Computed values

When RbC₂O₂ [C2/m, monoclinic] is calculated with DFT-PBEsol, the average Rb-site bond length (6 nearest neighbors) is 2.915 angstrom.